Computed values

Sb in Si(001) at −2.5% strain under Br at Δμ = −0.47 eV by r²SCAN => surface energy per unit area 0.844 J/m2, surface-clearing potential -1.02 eV, mean surface stress ⟨f⟩ 0.000221 N/m, distance to the nearest boundary in the phase diagram 0.53 eV, energy of segregation -1.85 eV